Calculated properties

0.25 ML O(hcp)/Ru(0001)-(2×2), surface Ru atom (bonded to 9 Ru, and to Cl of the adsorbate; 1.2 Å below the adsorbate-free surface's top heavy atom) beside intact adsorbed MoOCl4, areal coverage of 0.99 per square nanometer | RPBE ΔSCF on r²SCAN+rVV10 geometries (remark: its lab check passed, but had no case like this; at best metastable, as a reacted form is lower) | binding energy E_b of the ruthenium 3d5/2 level with respect to the Fermi energy after calibration to one experimental line 279.68 eV | Ru 3d5/2 binding energy shift relative to the substrate peak -0.32 eV